r2SCAN with spin–orbit coupling gives conduction-band electrons in stannite CZGeS in I-42m (remark: The undoped crystal's own electrons and holes change the coefficient by 10 μV/K or more up to 10¹⁸ per cm³ at 900 K, and the second set's often at heavier doping and lower temperature too. Those values hang on the gap, and on giving electrons and holes the same relaxation time. r2SCAN usually makes a gap too narrow. HSE06 gives these bands a gap of 1.64 eV) a maximum S²σ/τ at 300 K of 4.9 ×10¹⁰ W/(m K² s), a maximum S²σ/τ at 600 K of 15 ×10¹⁰ W/(m K² s) and a maximum S²σ/τ at 900 K of 28 ×10¹⁰ W/(m K² s). DFT-r2SCAN predicts that InAlF4 in C2/c (remark: has imaginary modes; without LO-TO splitting) has a highest-frequency Γ mode without LO–TO splitting of 633 cm-1. HSE06 with spin–orbit coupling predicts that Rb2HgSnTe4 in I-42m has an intrinsic σ/τ at 600 K of 0.00024 ×10¹⁸ per Ω m s and an intrinsic σ/τ at 900 K of 0.012 ×10¹⁸ per Ω m s. r2SCAN+U predicts that CrTiO3 in P1 has a F_vib including zero-point energy at 50 K of 74 meV/atom, a F_vib including zero-point energy at 100 K of 73 meV/atom, a F_vib including zero-point energy at 200 K of 68 meV/atom, a F_vib including zero-point energy at 298 K of 56 meV/atom, a F_vib including zero-point energy at 600 K of -15 meV/atom and a F_vib including zero-point energy at 1000 K of -164 meV/atom. r2SCAN with spin–orbit coupling predicts that K5Te3 in I4/m (remark: The undoped crystal's own electrons and holes change the coefficient by 10 μV/K or more up to 10¹⁹ per cm³ at 300 K, up to 10²¹ at 600 K and up to 10²¹ at 900 K, and the second set's often at heavier doping and lower temperature too. Those values, of which some even have their sign reversed, hang on the gap, and on giving electrons and holes the same relaxation time. r2SCAN usually makes a gap too narrow. HSE06 gives these bands a gap of 0.75 eV; The holes are so heavy that they may hop rather than move in bands, which the calculation assumes) has a Seebeck coefficient α at 300 K without doping of -569 uV/K, a Seebeck coefficient α at 600 K without doping of -303 uV/K and a Seebeck coefficient α at 900 K without doping of -211 uV/K. DFT-r2SCAN predicts that AuSiP in R3m (at 600 K) has a 50% thermal conductivity accumulation frequency at 100 nm grain size of 145 cm-1 and a 90% thermal conductivity accumulation frequency at 100 nm grain size of 228 cm-1. DFT-r2SCAN gives calcium ferrite-type CaAl2O4 (at a temperature of 600 K) a phonon frequency at which cumulative κ_lat reaches 50% of the total of 160 cm-1 and a phonon frequency at which cumulative κ_lat reaches 90% of the total of 369 cm-1. DFT-r2SCAN predicts that B2 HfPt in Pm-3m (remark: has imaginary modes) has a lowest phonon frequency ω_min (imaginary shown as negative) of -63 cm-1 and a largest phonon frequency in the Brillouin zone of 164 cm-1. r2SCAN+rVV10 gives orthorhombic gallium sesquiselenide in Imm2 a constant-volume specific heat capacity at 298 K of 0.312 kJ/(kg K). DFT-r2SCAN predicts that Ca2Mg2CuP3 in P63/mmc (at a temperature of 600 K) has a median mean free path of heat-carrying phonons of 8.3 nm, a median heat-carrier speed of 2.9 km/s and a median lifetime of the phonons responsible for heat conduction of 3.2 ps. DFT-r2SCAN gives BiMgO2F in P4mm a static relative permittivity of 20.4. r2SCAN+U gives CrMoF6 in R-3 (at a temperature of 300 K) a phonon frequency at which cumulative κ_lat reaches 50% of the total of 66 cm-1 and a phonon frequency at which cumulative κ_lat reaches 90% of the total of 180 cm-1. DFT-r2SCAN predicts that Ba4BiInO8 in Cmmm (remark: has imaginary modes; without LO-TO splitting) has a highest-frequency Γ mode without LO–TO splitting of 664 cm-1. DFT-r2SCAN predicts that 2H-AgGaO2 in P63/mmc (at 300 K) has a third- to second-order force ratio F3/F2 in percent at classical thermal displacements of 17, a percentage contribution of four-phonon processes to the scattering of heat-carrying phonons of 12 and a wave-like tunneling share of κL in percent of 1. DFT-r2SCAN gives copper aluminium ditelluride in I-42d a powder SHG coefficient of 29.4 pm/V, a maximum SHG coefficient d for parallel pump and harmonic polarizations of 40.1 pm/V and a Miller's rule coefficient Δ of 0.067 pm/V. r2SCAN+U and HSE06 gives MgCoO3 in P-1 a static relative permittivity of 11.6.